According to r²SCAN+rVV10, tetragonal (P42/nmc) HfO2 doped with 6.25 at.% Sn (cation basis) (clamped to the polar phase's (111) plane at 0% biaxial strain, in its own lowest orientation, one quasi-random Hf30Sn2O64 cell) (remark: the tetragonal cell is distorted, and is tetragonal only on average) has a mean Born effective charge of Sn of 4.36 e, a mean Born effective charge of Hf of 5.22 e and a mean Born effective charge of O of -2.58 e.